Simulation summary

monoclinic Rh2NiTe4 (space group Cm, monoclinic); GGA-PBEsol; density ρ 8.800 g/cm3; mean nearest-neighbour (NN) spacing 2.600 Å; lattice parameter along the a axis 12.59 Å; unit-cell edge length b 3.992 Å; c lattice constant 6.732 Å; conventional-cell β 120.2 degrees